First-principles data

At the DFT-LDA level, ordered Mg0.5Cd0.25Zn0.25Se [Pmm2, #25] (remark: doubtful) shows a hole mass (harmonic mean over directions) of 0.385 m_e.
Experimentally, BaNb2O6 (hexagonal) has a static permittivity of 42 (ceramic, at microwave frequencies). According to DFT (r2SCAN), BaNb2O6 (barium metaniobate) [C2/m, #12] has a static dielectric constant of 16.3.
At the PBEsol+D3 level, GaAl2PAs2 [P3m1, #156] (under biaxial strain of +2.4% in the (0001) plane, other dimensions fixed) shows an energy relative to the unstrained cell of 14.50 meV/atom and a mean in-plane stress, positive in tension of 4.238 GPa.
At the LAK level, Mg2Zn4S3Te3 [P3m1, #156] (lattice parameters set to Cd2Zn4S3Te3 values) shows a calculated band gap of 1.08 eV.
At the PET-MAD-S 1.6+D3(BJ) (machine-learned potential) level, NaScSeTe [R3m, #160] shows a bulk modulus of 42 GPa.
According to MACE-MPA-0 (machine-learned potential), rhombohedral perovskite lanthanum gallate has a formation energy of -2.84 eV per atom.
As measured, Mg2TiO4 (Fd-3m) has a density of 3.52 g/cm³ (293 K). At the DFT (r2SCAN) level, Mg2TiO4 [C2/m] shows a density of 3.286 g/cm³, a mean distance to the nearest neighbour of 1.941 Å, a lattice constant a of 10.93 Å, a lattice constant b of 3.144 Å, a lattice constant c of 4.981 Å and a β of the conventional cell of 108.6 °.
At the r2SCAN+D3(BJ)-ATM level, ordered W0.25Mo0.75C [P-6m2, #187] shows a calculated band gap of 0.00 eV.
At the PET-OMAD-S (machine-learned potential) level, ordered Ga0.5Al0.5As [P2/m, #10] shows a shear modulus (Hill average) of 29.82 GPa, a Young's modulus (Hill average) of 76.64 GPa, a Poisson's ratio (Hill average) of 0.285, a Vickers hardness (empirical estimate) of 4.503 GPa, a longitudinal speed of sound in a polycrystal of 4.764 km/s and a transverse speed of sound in a polycrystal of 2.613 km/s.
At the DFT (PBEsol) level, Lu3C2 [P-3m1, #164] (lattice parameters set to Y3C2 values) (remark: doubtful) shows a resistivity at 300 K of 65.2 μΩ cm.
According to r2SCAN+SOC, AuZn5 [P-62m] (at 10 GPa) has a density of states within about 0.2 eV of the Fermi level of 0.146 states/eV per atom.
According to SCAN0, InGa2N3 [P3m1, #156] has a calculated smallest direct gap of 2.611 eV.